At the r²SCAN+rVV10 with HSE06 band edges level, Al on Zr's site in 1T-ZrSe2 [P-3m1] (in the growth that favours it most) shows a defect formation energy ΔHD,q (q = 0, EF = EV) of 1.21 eV and a defect formation energy ΔHD,q (q = -1, EF = EV) of 1.22 eV.
At the r²SCAN level, the (100) surface of Y2MgSi2 [P4/mbm] (ending in half a plane of Mg over Si) shows an azimuthally averaged tensile surface stress of 0.7 N/m.
According to HSE06, Cu4Ge3SiO12 [Pmm2] has a calculated monolayer bandgap Eg of 4.11 eV.
According to r²SCAN+rVV10, Na2SeI6 [R-3] has a χ (monolayer) of 4.69 eV, a single-layer thickness (outermost atoms, center to center) of 3.38 Å, a strain ε of the layer when freed from the bulk of -0.3 %, a stacking period per layer in the parent crystal of 6.51 Å and a closest atomic contact between neighboring layers of 4.02 Å.
At the r²SCAN+rVV10 with HSE06 band edges level, Ge on the In site in InCuGeSe4 [I-4] shows a N_unpaired (q = +1) of 0.00, a N_unpaired (q = 0) of 1 and a N_unpaired (q = -1) of 0.00.
At the r²SCAN with HSE06 band edges level, a native O interstitial in strontianite (SrCO3) [Pnma] shows a N_unpaired (q = +1) of 1, a N_unpaired (q = 0) of 0.00, a N_unpaired (q = -1) of 1 and a N_unpaired (q = -2) of 0.00.
At the HSE06 level, Al replacing Zr complexed with Al replacing Zr in ordered Hf0.5Zr0.5O2 [Pc] (an ordered alloy) (remark: the host may rearrange around Al_Zr–Al_Zr(0); the host may rearrange around Al_Zr(+1)) shows a complex binding energy for Fermi level at the host's own trapped hole's level (energy released on pairing) of 1.05 eV.
According to r²SCAN, the (011) surface of Nb10LiO18 [P2_1/c] (Li2O2-terminated, with NbO4 beneath) has a work function Φ of 4.17 eV.
According to HSE06, C replacing Ga complexed with C replacing Ga in wurtzite GaN [P6_3mc] has a (3+/2+) defect level above the top of the valence band of 0.21 eV, a (3+/2+) defect level below the bottom of the conduction band of 2.98 eV, a (2+/+) defect level above the top of the valence band of 2.50 eV, a (2+/+) defect level below the bottom of the conduction band of 0.70 eV, a (+/0) defect level above the top of the valence band of 2.62 eV and a (+/0) defect level below the bottom of the conduction band of 0.58 eV.
At the r²SCAN level, the (010) surface of IrRu4Y2B4 [Fmmm] (terminated by 2 B, with 4 Ru beneath and, on the other side, Y2Ir-terminated, with 2 B beneath) shows a surface energy γ̄ (mean of top and bottom surfaces) of 2.02 J/m² and a half the trace of the mean surface stress tensor (tensile positive) of 0.8 N/m.
According to r²SCAN with HSE06 band edges, B on C's site in Al4C2SeS [I-4] (site 2c at 0 0.5 0.25, in the growth that favours it most) has a defect formation energy ΔHD,q (q = +2, EF = EV) of 1.16 eV, a defect formation energy ΔHD,q (q = +1, EF = EV) of 1.31 eV, a defect formation energy ΔHD,q (q = 0, EF = EV) of 1.99 eV and a defect formation energy ΔHD,q (q = -1, EF = EV) of 3.38 eV.
According to HSE06, Er replacing Ag in InAgSeS [Cc] (remark: further charges may be stable; 4f levels left out) has a (2+/+) defect level above the top of the valence band of 1.16 eV, a (2+/+) defect level below the bottom of the conduction band of 0.06 eV, a (+/0) defect level above the top of the valence band of 1.21 eV and a (+/0) defect level below the bottom of the conduction band of 0.01 eV.